First-principles data

1. amorphous In-Ga-Zn oxide (In:Ga:Zn = 2:1:2), O atom (bonded to 2 In and 1 Ga; 3.35 Å from the defect) at an O vacancy (charge 0; the missing O was bonded to 1 In and 3 Zn; nearest metals Zn at 1.5 Å, In at 1.9 Å, Zn at 2.3 Å, Zn at 2.5 Å and Zn at 3.7 Å): LAK on r2SCAN geometries (remark: such values missed their lab check; a learned potential made the glass) ¹⁷O C_Q 3.56 MHz
2. rhombohedral perovskite LaAlO3, (H_{i} + H_{i}) complex, charge 0, atom: Al with 6 O at 1.90 to 1.93 Å, 2.4 Å from the defect: r2SCAN ΔSCF (remark: such values missed their lab check, which had only other elements) Al 2p XPS chemical shift relative to the defect-free host 0.09 eV, initial-state term of ΔEB(Al 2p) (defective minus perfect crystal) 0.10 eV, final-state term of the Al 2p CLS (referenced to the defect-free bulk) -0.01 eV
3. RhAl (CsCl prototype), Σ3 (111)[1-10] symmetric tilt grain boundary, Ge on Rh site, substituting on the most compressed Rh site, one solute atom per 0.61 nm²: DFT-r2SCAN (remark: not checked against measurements; the solute relaxes over 1 Å off that site) ΔE_seg from a substitutional site in bulk RhAl (negative = attractive) -2.00 eV
4. CN_ad → Cad + N_ad on the (111) surface of Pt: harmonic transition-state theory on rev-vdW-DF2 (remark: this method missed its lab check on barriers; the saddle has no imaginary mode on a rigid slab; a much lower path may exist) log10 of the forward rate constant in s⁻¹ at 200 °C -4.2, log10 of the forward rate constant in s⁻¹ at 300 °C -1.4, log10 of the forward rate constant in s⁻¹ at 400 °C 0.6, log₁₀(k_−1/s⁻¹), reverse step, per site with θ = 1 for each reacting adsorbate, T = 300 °C -1.7
5. amorphous oxide of In and Ga in the atomic ratio 1:1, In atom (bonded to 5 O; 3.98 Å from the defect) at an O vacancy with one H 3.2 Å away (charge -1; as H on metal; the missing O was bonded to 3 In and 1 Ga; the metals nearest to the vacant site are Ga at 1.7 Å, In at 1.8 Å, In at 2.5 Å, Ga at 3.6 Å and Ga at 3.7 Å): DFT-r2SCAN (remark: such values missed their lab check, which had only other elements; a learned potential made the glass; metals trap two of the electrons, and in HSE06 such forms are almost never as stable as charge +1) indium-115 quadrupolar coupling C_Q -376 MHz, asymmetry parameter η of the electric field gradient tensor 0.68
6. a shorted capacitor of wurtzite Al0.67Sc0.33N (0001) between Pt(111) electrodes, 8 cation planes thick, ordered alloy with zigzag chains of the rarer cation, fcc Pt strained to fit the film, abrupt single-domain model, with Ti in place of the metal of the electrode's first plane at its top interface, polarized away from the top interface: LDA on r2SCAN+rVV10 geometries (remark: not checked against measurements; an electrode reconstructed) shift in the top-interface electron SBH from the unmodified interface's -1.12 eV
7. diamond-cubic Ge in Fd-3m, Sb on Ge's site next to a vacancy of Ge, at the measured lattice, charge -2, spin 1/2, about Cs symmetry, nucleus: Ge with 4 Ge at 2.46 to 2.53 Å, 2.53 Å from the atom with the most spin, mean of 2 alike: PBEsol on HSE06 geometries (remark: probably depends on the cell's size) spin-up minus spin-down electron count in the atom's Voronoi cell 0.048 electrons
8. SiO2, recoiling Si atom, α-quartz structure, bonded to 4 O, 180-atom cell at 0 K, kicked about 3° off [10-10], 50° from pointing at a bonded neighbour, on a line that passes 1.0 Å from the O atom 4.0 Å ahead, one trajectory after a recoil of 35.7 eV: r2SCAN molecular dynamics residual O vacancy count 0.00, residual Si vacancy count 0.00, total number of atoms left in interstitial, off-lattice or antisite positions 5, like-atom replacement count 0.00, final distance of the primary recoil atom from its original lattice site 1.6 Å
9. bare monoclinic ZrO2(-111), As atom (bonded to 3 H, and to Zr of the surface) of intact adsorbed AsH3, coverage 0.75 per nm²: PBEsol ΔSCF on r2SCAN+rVV10 geometries (remark: not checked against measurements) EB(As 3d5/2) − EB(As 3d5/2 of As bonded to 3 H in gas-phase AsH3) -0.60 eV
10. La2Si2O7 with an amorphous structure, reaction La-O + NH3 → La-NH2 + H-O of one molecule with one La-O bond, at one 2.43 Å bond picked as typical, with the attacked La bonded to 8 O, and the leaving O to 1 Si and 2 La at angles of 108° and 157° to the bond: r2SCAN+rVV10 (remark: a learned potential made the glass; other bonds change too; includes a lasting rearrangement of the glass; a higher saddle may lie on the way) zero-point energy correction to the transition-state energy relative to the free gas and the empty glass 0.00 eV
11. aqueous [Mn(C2H5NO2)(OH)(H2O)4]²⁺, octahedral, quintet, ligand bound by 1 carboxyl O, protonated at amine N; ligand, in any protonation state: glycinate: B3LYP-D4/C-PCM with no outer waters highest harmonic vibrational frequency 3820 cm-1
12. reaction Ru(tmm)(CO)3* → Ru(CH2C(CH)CH2)(CO)3* + H* on Ru(10-15) precovered with 8.9 O per nm², 1.69 nm² cell, tmm: trimethylenemethane: r2SCAN+rVV10//rev-vdW-DF2 (remark: the same calculation in rev-vdW-DF2 missed its lab check on clean surfaces' barriers; the layer rearranges into a higher form than its reference, and a lower one may exist; an adsorbed state may be short-lived; the layer has a lower arrangement that the search missed; the search may have missed a lower arrangement of the layer; the barrier may be too low, as DFT didn't follow the whole path) ETS − EIS, with the adsorbed reactant as initial state 1.34 eV
13. hydroxylated monoclinic HfO2(-111) slab carrying 2.3 bridging and 2.3 terminal OH groups per square nanometer, band of the rock of CH2 bonded to Al and C (mixed with the Al-O stretch of OH bonded to Al and Hf; bend of OH bonded to Al and Hf; the higher in wavenumber of 2 such; one mode per cell) at the reacting site after the step O-H* + AlEt3 → O-AlEt2* + C2H6, 1.3 nm² cell: r2SCAN+rVV10 (remark: such values missed their lab check in r2SCAN+rVV10; the product may have lower forms) harmonic normal-mode frequency 641 cm-1
14. SiH3 adsorbed on Si-terminated Mo3Si(110) precovered with 3.7 N(CH3)2 per nm², 1.35 nm² cell: rev-vdW-DF2 (remark: this method missed its lab check on clean surfaces; the layer rearranges into a higher form than its reference, and a lower one may exist; the search may have missed a lower arrangement of the layer) E_f (vs. SiH4(g), H2(g)) -0.61 eV, adsorption energy penalty vs. the clean surface (positive = weaker binding) 0.56 eV
15. HfC in Fm-3m, Os migration by the vacancy mechanism, on C's site, paired with a vacancy of C: RPBE on r2SCAN geometries (remark: not checked against measurements; activation energies built on it missed their lab check) barrier to long-range 3D migration 2.49 eV, highest transition-state energy among the impurity hops, referenced to the ground-state impurity–vacancy complex 0.57 eV
16. individual C atom on the (110) surface of Rh: DFT-PBEsol (remark: the same calculation in r2SCAN+rVV10 missed its lab check on barriers) Ea for hopping along the fast-diffusion direction 0.840 eV, activation energy for adatom hopping in the second easiest direction 0.985 eV
17. hydroxylated wurtzite ZnO(0001), with 5.6 bridging OH per nm², surface O atom (bonded to H and Zn, and to Hf of the adsorbate; donating an H bond to O; 0.5 Å above the adsorbate-free surface's top heavy atom; one of 2 alike) beside intact adsorbed HfCp(NMe2)3, coverage 0.92 per nm²: HSE06 ΔSCF on r2SCAN+rVV10 geometries (remark: its lab check passed, but had no case like this; the slab has an unscreened polarization field; partly dissociated, with a bond stretched by over 18%; the slab's own field lowers the top's lines by roughly 0.2 eV against the substrate's; a bond of the surface opens) O 1s binding energy (referenced to the vacuum level of the adsorbate-free surface, calibrated to one measured line) 533.64 eV, O 1s binding energy shift relative to the substrate peak 0.52 eV
18. Pd2Al3 in #164, N at a vacancy of Pd near Pd on Al's site, replacing one 2d Al atom: r2SCAN + defect scattering theory (remark: not checked against measurements) isotropic average of the dilute-limit defect resistivity per at.% 35.4 μΩ cm per at.%, specific residual resistivity along the a axis (dilute limit) 29.2 μΩ cm per at.%, specific residual resistivity along the c axis (dilute limit) 48.0 μΩ cm per at.%
19. ZrSi2 in #63, Ga_{Zr} center: RPBE on r2SCAN geometries (remark: not checked against measurements) solution energy of Ga relative to bulk Ga and bulk Zr 4.12 eV
20. single Ni adatom on one-layer MoSe2: transition-state theory on r2SCAN+rVV10 (remark: this method missed its lab check on barriers) site-to-site jump frequency per path along the easiest direction at 25 °C 0.00016 s⁻¹, site-to-site jump frequency per path along the easiest direction at 100 °C 0.33 s⁻¹, site-to-site jump frequency per path along the easiest direction at 250 °C 2000 s⁻¹, site-to-site jump frequency per path along the easiest direction at 400 °C 260000 s⁻¹
21. HfZrO4 in #7, (Al_{Hf} + Ta_{Hf}) complex, polar orthorhombic phase, Hf and Zr in alternate (001) planes, charge +1, spin 1/2, about C1 symmetry, nucleus: O with 1 Al at 1.95 Å, 1 Zr at 2.37 Å and 1 Hf at 2.47 Å, with the most spin: r2SCAN on HSE06 geometries ¹⁷O quadrupole coupling constant -11.4 MHz, spin-up minus spin-down electron count in the atom's Voronoi cell 0.719 electrons
22. gaseous InMe2F, name: fluorodimethylindium: binary-encounter-Bethe (BEB) theory on Hartree-Fock orbitals with an ωB97M-V threshold (remark: this method missed its lab check) maximum total EI cross section 10.4 Å²
23. β-Ga2O3 (010) surface without adsorbates, surface Ga atom (bonded to 4 O, and to C of the adsorbate; 0.3 Å above the adsorbate-free surface's top heavy atom) beside reacted hexafluorobutadiene (split into F (on Ga) and C4F5 (on Ga and O)), coverage 0.73 per nm²: r2SCAN ΔSCF on r2SCAN+rVV10 geometries (remark: its lab check passed, but had no case like this; the surface is metastable, as it has a lower form; other products may be lower) Ga 2p3/2 binding energy shift relative to the substrate peak 0.41 eV, initial-state component of the Ga 2p3/2 binding energy shift with respect to the substrate line 0.63 eV, Ga 2p3/2 final-state shift vs. the substrate line -0.22 eV
24. gaseous InMe2(dmp), name: (3-dimethylaminopropyl)dimethylindium (DADI): G0W0@ωB97X-D3(BJ)//ωB97X-D3(BJ) binding energy of occupied level 1, counted from the highest, with levels of like energy grouped 8.2 eV